When electrons in Mg4ZnSe5 (space group R3m) is calculated with r²SCAN with spin–orbit coupling, the peak relaxation-time-normalized power factor at 300 K is 2.0 ×10¹⁰ W/(m K² s), the peak relaxation-time-normalized power factor at 600 K is 5.3 ×10¹⁰ W/(m K² s) and the peak relaxation-time-normalized power factor at 900 K is 8.4 ×10¹⁰ W/(m K² s).